Calculated properties

MgInGaF$_{6}$ (No. 62), start: r²SCAN
functional: G0W0 from r2SCAN
least direct gap by G0W0 from r2SCAN: 7.46 eV
excess of the least direct gap over the band gap by G0W0 from r2SCAN: 0.07 eV

Mg$_{3}$AlV$_{8}$O$_{16}$ (No. 115)
functional: DFT (r2SCAN)
largest atomic moment: 1.64 μB
magnetisation: 0.20 T
lead of parallel spins over the best other order: -57 meV per magnetic atom

RbTi$_{5}$O$_{8}$ (No. 6)
functional: DFT (r2SCAN)
density: 4.28 g/cm³
energy above competing phases: 38 meV/atom
cohesive energy: 6.35 eV/atom

AlTi$_{4}$N$_{3}$ (No. 194), (10$\bar{1}$0) facet
functional: DFT (r2SCAN)
work function: 3.48 eV

Ni3Ga2Sn (P-6m2), (10-11) surface, no spin
functional: DFT (r2SCAN)
surface energy: 1.57 J/m2

Cd$_{2}$Co(BF$_{4}$)$_{2}$F$_{6}$ (No. 147)
functional: r2SCAN+rVV10
density: 4.22 g/cm³
cohesive energy: 4.28 eV/atom

KSm$_{2}$AsS$_{2}$ (No. 164)
functional: r2SCAN+rVV10
remark: 4f moments left out
net magnetic moment: 0.00 μB/atom

HgCdSi$_{2}$As$_{4}$ (No. 82)
functional: a fit to the RPA's screening (on r2SCAN's bands)
inverse range of the screening: 1.20 Å⁻¹

MgTa$_{2}$O$_{6}$ (No. 162)
functional: hybrid DFT (HSE06)
net magnetic moment: 0.00 μB/atom

Ag$_{8}$Ru$_{8}$O$_{27}$ (No. 21)
functional: DFT (r2SCAN)
calculated band gap: 0.00 eV

Sr$_{2}$BeO$_{3}$ (No. 15)
functional: DFT (r2SCAN)
net magnetic moment: 0.00 μB/atom

LiAsTeO$_{6}$ (No. 149)
functional: DFT (r2SCAN)
density: 5.04 g/cm³
energy above competing phases: -5 meV/atom
cohesive energy: 4.01 eV/atom

K$_{2}$Li$_{2}$Zn$_{3}$S$_{5}$ (No. 82), phosphorus substituting for sulfur
functional: DFT (r2SCAN)
room-temperature width of the acceptor's emission band: 0.47 eV
defect's Huang-Rhys factor: 21.1

TiTa11WSi3B14 (Pmmn)
functional: DFT (r2SCAN)
energy above competing phases: 12 meV/atom

ZrFe$_{6}$Sn$_{6}$ (No. 191)
functional: DFT (r2SCAN)
formation energy: -0.04 eV/atom

NiMn$_{4}$O$_{5}$ (No. 87)
functional: r2SCAN+U
net magnetic moment: 0.00 μB/atom